Simulation summary

wurtzite Si₀.₅Ge₀.₅ by GFN1-xTB (tight binding) -> E − E(Cc) 26.36 meV/atom